Crystal  Space group  System  Method  Remark  ²⁷Al isotropic hyperfine coupling constant [MHz]  ²⁷Al dipolar hyperfine coupling b (A∥ = a_iso + 2b) [MHz]
wurtzite AlN  P63mc  Mn on Al's site, charge 0, spin 2, about C3v symmetry, nucleus: Al with 4 N at 1.89 to 1.92 Å, 4.93 Å from the atom with the most spin  DD-PBE0 on HSE06 geometries  the isotropic part lacks core polarization  0.22  0.15
alpha-Al2O3  R-3c  gallium–hydrogen defect pair (Ga_Al–H_i), charge 0, spin 1/2, about C3 symmetry, nucleus: Al with 6 O at 1.85 to 1.99 Å, 2.79 Å from the atom with the most spin, mean of 6 alike  r²SCAN on HSE06 geometries  this charge is never the stable one; the isotropic part lacks core polarization  -2.96  0.65